Computed values

Within PBEsol on HSE06 geometries, Hf on Al's site next to Si on Al's site in wurtzite AlN (space group P63mc) (charge +1, spin 1/2, about C1 symmetry, nucleus: Al with 4 N at 1.87 to 1.95 Å, 3.26 Å from the atom with the most spin) (remark: sensitive to the k-mesh) is found to have an e²qQ/h of ²⁷Al of 4.02 MHz and an integrated spin magnetization in the atom's Voronoi volume of 0.012 electrons. A pair made of a Ga atom occupying an Al lattice site and a La atom occupying an Al lattice site in α-Al2O3 (charge -1, spin 1/2, about C1 symmetry, nucleus: Al with 6 O at 1.84 to 1.98 Å, 3.67 Å from the atom with the most spin) was studied in PBEsol on HSE06 geometries (remark: this charge is never the stable one; the sign means little, as η is near 1), where its e²qQ/h of ²⁷Al equals -2.65 MHz.